rev-vdW-DF2//r2SCAN+rVV10 predicts that tricarbonyl(trimethylenemethane)ruthenium adsorbed on a full inhibitor layer of phenol (bound by phenol → C6H5O* + ½ H2; 2.5 per nm²) on clean (0001) surface of ruthenium (1.57 nm² supercell) (remark: not checked against measurements) has a non-dissociative adsorption energy (negative if bound) of -0.51 eV.
ωB97M-V//r2SCAN+rVV10 predicts that H2 adsorbed on methylated amorphous SiO2 (a model of SiOCH), with 2.8 Si-CH3 and 1.4 OH per nm², carrying the product of O-H* + Ru(dmpd)2 → O-Ru(dmpd)* + Hdmpd (1.45 nm² supercell) (remark: not checked against measurements; one patch of a glass that a learned potential made; the precursor's own reaction is doubtful; the slab may have a lower form) has a non-dissociative adsorption energy (negative if bound) of -0.59 eV.
optB88-vdW//r2SCAN+rVV10 gives tetrakis(dimethylamido)hafnium adsorbed on a full inhibitor layer of aniline (bound by aniline → C6H6N* + ½ H2; 2.7 per nm²) on clean (110) surface of tungsten (1.48 nm² supercell) (remark: not checked against measurements) a non-dissociative adsorption energy (negative if bound) of -1.12 eV.
r2SCAN+rVV10 predicts that MoO2Cl2 adsorbed on a full inhibitor layer of butanethiol (bound by BuSH + F* → C4H9S* + HF; 4.2 per nm²) on amorphous HfO2 with 6.7 F per nm² (1.19 nm² cell) (remark: not checked against measurements; one patch of a glass that a learned potential made; the slab has a lower form) has a non-dissociative adsorption energy (negative if bound) of -0.98 eV.
rev-vdW-DF2//r2SCAN+rVV10 predicts that bis(N,N'-diisopropylacetamidinato)manganese adsorbed on a full inhibitor layer of aniline (bound by aniline → C6H6N* + ½ H2; 4.5 per nm²), less one molecule per cell, on clean TiN (100) facet (1.78 nm² supercell) (remark: not checked against measurements) has a non-dissociative adsorption energy (negative if bound) of -0.79 eV.
r2SCAN+rVV10 gives bis(ethylcyclopentadienyl)ruthenium adsorbed on a full inhibitor layer of butylsilane (bound by SiH3(nBu) → SiC4H11* + ½ H2; 6.1 per nm²), less one molecule per cell, on bare Cu(111) (1.48 nm² cell) (remark: not checked against measurements) a non-dissociative adsorption energy (negative if bound) of -0.85 eV.
HSE06-D3(BJ)//r2SCAN+rVV10 predicts that tetrakis(dimethylamido)molybdenum adsorbed on a full inhibitor layer of acetic acid (bound by AcOH + OH* → C2H3O2* + H2O; 5.4 per nm²) on amorphous Al2O3 with 7.2 OH per nm² (1.11 nm² cell) (remark: not checked against measurements; one patch of a glass that a learned potential made; the reference layer relaxed to a lower form; the slab has a lower form) has a non-dissociative adsorption energy (negative if bound) of -0.64 eV.